DFT results

Ba2 Hf1 Se4 in P2₁/m; DFT (r2SCAN); a 7.456 angstrom; cell length b 7.303 angstrom; c lattice constant 9.196 angstrom
cubic barium zirconium oxide in Pm3̄m, Cr-on-Zr substitution (CrZr), 25% Cr; DFT (r2SCAN); a 4.134 angstrom; ⟨d⟩ from the doped site to its 6 NNs 1.984 angstrom; relative change in mean atomic volume -4.952 %